First-principles data

Si<sub>0.5</sub>Ge<sub>0.5</sub>(100)-(2×1) slab with one H adsorbed on each atom of the surface dimers, reaction Si-H* + SiMe3(NMe2) → Si-NMe2* + SiHMe3 (SiMe3(NMe2) = (dimethylamino)trimethylsilane), 1.22 nm² cell by optB88-vdW//r2SCAN+rVV10 (remark: r2SCAN+rVV10 missed its lab check on barriers; one random arrangement of the alloy) → E<sub>a</sub> from the adsorbed state 1.29 eV, E<sub>TS</sub> − E(separated reactants) 0.67 eV
Co/Si-terminated CoSi(100) with one Si atom in the outermost plane replaced by I, I relaxes off the site by r2SCAN+rVV10 on rescaled rev-vdW-DF2 geometries (remark: the same calculation in rev-vdW-DF2 missed its lab check on pure metals; the slab may have a lower magnetic state) → energy of segregation from the corresponding site 4.4 Å deep to this site (negative if favorable) -6.26 eV
gaseous tBu-dad, name: 1,4-di-tert-butyl-1,4-diazabutadiene by B2GP-PLYP-D3(BJ)//ωB97X-D3(BJ) (remark: not checked against measurements) → vertical electron detachment energy of the anion 0.43 eV
α-cristobalite SiO<sub>2</sub> (101) with a trimethylsiloxy grafting density of 2.4 nm⁻² and a surface OH density of 2.4 nm⁻², C atom (in C6H10; bonded to 2 C, and to Si of the surface) of reacted 3-hexyne (turned into C7H13 (with CH3 from the slab, on Si)), coverage 0.61 per nm² by r2SCAN ΔSCF on r2SCAN+rVV10 geometries (remark: its lab check passed, but had no case like this; one of several forms of this termination; other products may be lower) → C 1s binding energy (referenced to the vacuum level of the adsorbate-free surface, calibrated to one measured line) 288.19 eV
Si-N bond breaking by aqueous N(CH<sub>3</sub>)<sub>4</sub>⁺/OH⁻ etchant in the Si nitride model cluster Si(NH<sub>2</sub>)<sub>2</sub>F-NHSiH<sub>3</sub>, 3 further explicit waters, etchant at 1 mol/L, its parts already together, associative path by ωB97M-V/SMD//B3LYP-D4 (remark: this method missed its lab check) → ΔE<sub>elec</sub> of the product complex vs. separated reactants -101.2 kJ mol⁻¹
N-adatom-covered hexagonal MoSi<sub>2</sub>(10-11) (Si-terminated), 1.07 nm² cell by optB88-vdW//rev-vdW-DF2 (remark: not checked against measurements; the surface itself rearranges; lies above a mixture of thinner and denser layers in rev-vdW-DF2) → integral formation energy per adsorbate at 5.6 nm⁻², referred to gaseous N<sub>2</sub> -0.72 eV, integral formation energy per adsorbate at 7.5 nm⁻², referred to gaseous N<sub>2</sub> -0.81 eV, integral formation energy per adsorbate at 9.4 nm⁻², referred to gaseous N<sub>2</sub> -0.97 eV, integral formation energy per adsorbate at 11.2 nm⁻², referred to gaseous N<sub>2</sub> -1.01 eV, integral formation energy per adsorbate at 13.1 nm⁻², referred to gaseous N<sub>2</sub> -1.05 eV
AlF<sub>3</sub>/α-AlF<sub>3</sub>(01-12) with one AlF<sub>3</sub> unit added, reaction Al* + 3 F* + Hhfac(g) → AlF2(hfac)(g) + HF(g) at the added Al atom (originally bonded to 5 F), 1.92 nm² cell by r2SCAN+rVV10 (remark: this method missed its lab check on which materials etch) → overall reaction energy per atom removed 2.56 eV
SiH3SiHSiH3 adsorbed on Si-terminated C54-TiSi2(111) precovered with 8.8 Si per nm², 1.36 nm² cell by rev-vdW-DF2 → Bader charge on the adsorbate (net) 0.19 e, adsorbate-induced work function change -0.29 eV, largest harmonic frequency of the adsorbed species 2160 cm^-1
gas-phase dissociative electron attachment e⁻ + TiCl3(OSiMe3) → TiCl2(OSiMe3) + Cl⁻ by PBE0-D3(BJ)//ωB97X-D3(BJ) (remark: not checked against measurements) → 0 K thermochemical limit for the reaction 0.45 eV
free-standing (110) slab of tetragonal (P42/nmc) Hf<sub>0.5</sub>Zr<sub>0.5</sub>O<sub>2</sub> with 6 cation layers, indexed on a 3.6 × 3.6 × 5.2 Å cell, Hf and Zr in alternate planes, 2×1 cell, bare, held to its symmetry by r2SCAN+rVV10 (remark: not checked against measurements) → parent-crystal ΔE vs. bulk monoclinic (P21/c) 94.9 meV per cation
β-Si<sub>3</sub>N<sub>4</sub>(0001) surface with 6.0 NH<sub>2</sub> and 6.0 NH groups per nm², C atom (in C5HF6O2, which has no bond to the surface; bonded to H and 2 C) of reacted hexafluoroacetylacetone (enol) (split into C5HF6O2 (with no bond to the surface) and H (on N)), coverage 0.67 per nm² by r2SCAN ΔSCF on r2SCAN+rVV10 geometries (remark: not checked against measurements; other products may be lower) → chemical shift ΔE<sub>b</sub> of the C 1s binding energy relative to the C site bonded to H and 2 C in gas-phase hfacH -3.56 eV, initial-state part of the C 1s shift (relative to C bonded to H and 2 C in gaseous Hhfac) -2.49 eV, final-state (screening) part of the C 1s shift (relative to C bonded to H and 2 C in gaseous Hhfac) -1.07 eV
bare (100) face of TiN, bis(tert-butylimido)bis(dimethylamido)molybdenum adsorbed on a full inhibitor layer of trimethoxy(propyl)silane (bound by Si(nPr)(OMe)3 → SiC5H13O2* + CH3O*; 1.7 per nm²), less one molecule per cell,, 1.78 nm² cell, gas at 10 Pa by transition-state theory on rev-vdW-DF2//r2SCAN+rVV10 (remark: not checked against measurements; with estimated vibrations) → log10 of the equilibrium site occupancy (fraction of sites) by the intact molecule at 250 °C, neglecting reactions -16.3
amorphous InGaZnO4 of low density (5.53 g/cm³), O vacancy holding one H (charge 0; as H on metal; the missing O was bonded to 2 In, 1 Ga and 1 Zn; nearest metals Zn at 1.6 Å, In at 2.1 Å, In at 2.7 Å, Ga at 3.2 Å and Zn at 3.5 Å) by r²SCAN (remark: not checked against measurements; a learned potential made the glass; this form is never the stable one in HSE06) → standard deviation of the full EPR spectrum due to In, Ga and H hyperfine splittings 508.6 mT, standard deviation of the complete electron paramagnetic resonance line shape from hyperfine coupling to all indium, gallium and hydrogen nuclei but the single largest contributor 31.5 mT, spin-density participation ratio normalised to a cell of about 170 atoms 0.037
gaseous MnO(OH)2, name: dihydroxooxomanganese by ωB97X-D3(BJ) → Hirshfeld charge q(Mn) 0.61 e, Hirshfeld charge of the monatomic O ligand on the Mn center -0.29 e, charge on each hydroxyl ligand (Hirshfeld) -0.16 e, Hirshfeld spin on Mn 2.89, Hirshfeld spin on the terminal O bound directly to the central Mn -0.05, Hirshfeld spin population on each OH ligand 0.08
diamond cubic Si in Fd-3m, Al on Si's site next to B on Si's site, in its lowest form at each charge by HSE (remark: the pair may not be bound) → hydrostatic strain-induced shift in formation energy for charge state q = -2 at ΔV/V = -1.5%, with E<sub>F</sub> at the valence band maximum -123 meV, hydrostatic strain-induced shift in formation energy for charge state q = -2 at ΔV/V = +1.5%, with E<sub>F</sub> at the valence band maximum 114 meV, change in defect formation energy at -2% biaxial strain in the (001) plane, most favorable orientation, charge state -2, Fermi level at the VBM -405 meV, change in defect formation energy at +2% biaxial strain in the (001) plane, most favorable orientation, charge state -2, Fermi level at the VBM -152 meV, E<sub>form</sub>(ε = -1%) − E<sub>form</sub>(ε = 0), uniaxial σ ∥ [110], q = -2, E<sub>F</sub> = E<sub>V</sub>, lowest-energy orientation -199 meV, E<sub>form</sub>(ε = +1%) − E<sub>form</sub>(ε = 0), uniaxial σ ∥ [110], q = -2, E<sub>F</sub> = E<sub>V</sub>, lowest-energy orientation -37 meV
free pair of neutral titanium and molybdenum atoms, lowest electronic state found by scalar-relativistic r2SCAN → HOMO eigenvalue at an interatomic distance of 1.2 Å -3.64 eV, HOMO eigenvalue at an interatomic distance of 1.3 Å -3.01 eV, HOMO eigenvalue at an interatomic distance of 1.4 Å -2.62 eV, HOMO eigenvalue at an interatomic distance of 1.5 Å -2.39 eV, HOMO eigenvalue at an interatomic distance of 1.6 Å -3.52 eV, HOMO eigenvalue at an interatomic distance of 1.8 Å -3.91 eV